Calculated properties

[r2SCAN+U shifted to the HSE06 gap] TlZnCrF6 in P312: onset of direct absorption at 1 per μm = 5.41 eV, theoretical onset above band gap = 0.29 eV, onset of direct absorption at 10 per μm = 6.67 eV, direct absorption at 589 nm = 0.00 per μm, efficiency of an ideal solar cell 0.5 μm thick by direct absorption = 0.0 %
[r2SCAN+rVV10] BAsSe4 in I-4: shear modulus = 19.0 GPa, Young's modulus = 47.2 GPa, Poisson ratio = 0.24, density = 4.67 g/cm³, hydrostatic bulk modulus = 28.9 GPa, universal anisotropy index = 2.6